formula & case & functional & remark & result \\
\hline
bare Mo(110) & MoCl5 adsorbed on a full inhibitor layer of CF3COOH (bound by CF3COOH → C2OF3* + O* + ½ H2; 3.9 per nm²), 1.54 nm² cell, gas at 10 Pa & transition-state theory on r²SCAN+rVV10 & not checked against measurements; with estimated vibrations & log10(θ) at adsorption-desorption equilibrium for the intact molecule, 400 °C, reactions ignored -8.5 \\
a-Si3N4 with 4.3 NH2/nm² and 4.3 NH/nm² & bis(2,4-dimethylpentadienyl)ruthenium adsorbed on a full inhibitor layer of acetylacetone (enol) (bound by Hacac + NH2* → C5H7O2* + NH3; 3.4 per nm²), less one molecule per cell,, cell footprint 1.16 nm², gas pressure set to 10 Pa & transition-state theory on ωB97M-V//r²SCAN+rVV10 & not checked against measurements; one patch of a glass that a learned potential made; the slab has a lower form; with estimated vibrations & log10(θ) at adsorption-desorption equilibrium for the intact molecule, 250 °C, reactions ignored -6.6 \\
W (110), bare & (cyclopentadienyl)tris(dimethylamido)hafnium adsorbed on a full inhibitor layer of trimethoxy(phenyl)silane (bound by SiPh(OMe)3 → SiC9H13O3* + ½ H2; 1.3 per nm²), cell footprint 1.48 nm², gas pressure set to 10 Pa & transition-state theory on optB88-vdW//r²SCAN+rVV10 & not checked against measurements; with estimated vibrations & log10(θ) at adsorption-desorption equilibrium for the intact molecule, 250 °C, reactions ignored -2.5 \\
OH-terminated amorphous SiO2 (4.1 OH nm⁻²) & tetrakis(dimethylamido)hafnium adsorbed on a full inhibitor layer of methanesulfonic acid (bound by MeSO3H + OH* → CH3SO3* + H2O; 3.4 per nm²), cell footprint 1.45 nm², gas pressure set to 10 Pa & transition-state theory on ωB97M-V//r²SCAN+rVV10 & not checked against measurements; one patch of a glass that a learned potential made; the adsorbed precursor has a lower state, perhaps behind a barrier; the slab has a lower form; with estimated vibrations & log10(θ) at adsorption-desorption equilibrium for the intact molecule, 250 °C, reactions ignored -9.4 \\
OH-terminated amorphous HfO2 (6.7 OH nm⁻²) & MoO2Cl2 adsorbed on a full inhibitor layer of butylphosphonic acid (bound by BuPO3H2 + OH* → PC4H10O3* + H2O; 3.3 per nm²), cell footprint 1.19 nm², gas pressure set to 10 Pa & transition-state theory on rev-vdW-DF2//r²SCAN+rVV10 & not checked against measurements; one patch of a glass that a learned potential made; the reference layer relaxed to a lower form; with estimated vibrations & log10(θ) at adsorption-desorption equilibrium for the intact molecule, 400 °C, reactions ignored -10.5 \\
Cu (111), bare & ethanol adsorbed, cell footprint 0.88 nm², gas pressure set to 10 Pa & transition-state theory on rev-vdW-DF2//r²SCAN+rVV10 & this method missed its lab check on desorption & log10(θ) at adsorption-desorption equilibrium for the intact molecule, 250 °C, reactions ignored -7.8 \\
amorphous TiO2 with 4.1 OH per nm² & H2O adsorbed on a full inhibitor layer of acetylacetone (enol) (bound by Hacac + OH* → C5H7O2* + H2O; 2.0 per nm²), 1.46 nm² cell, gas at 10 Pa & transition-state theory on rev-vdW-DF2//r²SCAN+rVV10 & r2SCAN+rVV10 missed its lab check on layers' densities and losses; one patch of a glass that a learned potential made & log10(θ) at adsorption-desorption equilibrium for the intact molecule, 250 °C, reactions ignored -5.8 \\
bare (100) face of TiN & bis(ethylcyclopentadienyl)ruthenium adsorbed on a full inhibitor layer of methanethiol (bound by MeSH → CH3S* + ½ H2; 6.2 per nm²), less one molecule per cell,, cell footprint 1.78 nm², gas pressure set to 10 Pa & transition-state theory on r²SCAN+rVV10 & not checked against measurements; with estimated vibrations & log10(θ) at adsorption-desorption equilibrium for the intact molecule, 250 °C, reactions ignored -8.7 \\
amorphous Al2O3 with 7.2 OH per nm² & MoCl5 adsorbed on a full inhibitor layer of pivalic acid (bound by tBuCOOH + OH* → C5H9O2* + H2O; 3.6 per nm²), less one molecule per cell,, 1.11 nm² cell, gas at 10 Pa & transition-state theory on HSE06-D3(BJ)//r²SCAN+rVV10 & not checked against measurements; one patch of a glass that a learned potential made; the slab has a lower form; with estimated vibrations & log10(θ) at adsorption-desorption equilibrium for the intact molecule, 400 °C, reactions ignored -6.5 \\
Ru (0001), bare & tricarbonyl(trimethylenemethane)ruthenium adsorbed on a full inhibitor layer of bis(dimethylamino)dimethylsilane (bound by SiMe2(NMe2)2 → SiC6H17N2* + ½ H2; 1.9 per nm²), less one molecule per cell,, cell footprint 1.57 nm², gas pressure set to 10 Pa & transition-state theory on r²SCAN+rVV10 & not checked against measurements; with estimated vibrations & log10(θ) at adsorption-desorption equilibrium for the intact molecule, 250 °C, reactions ignored 0.0 \\
OH-terminated amorphous Ta2O5 (4.7 OH nm⁻²) & MoCl5 adsorbed on a full inhibitor layer of aniline (bound by aniline + OH* → C6H6N* + H2O; 3.9 per nm²), less one molecule per cell,, cell footprint 1.27 nm², gas pressure set to 10 Pa & transition-state theory on rev-vdW-DF2//r²SCAN+rVV10 & not checked against measurements; one patch of a glass that a learned potential made; the adsorbed precursor is ionized, so this holds only at about one per cell; the slab has a lower form; with estimated vibrations & log10(θ) at adsorption-desorption equilibrium for the intact molecule, 400 °C, reactions ignored -7.3 \\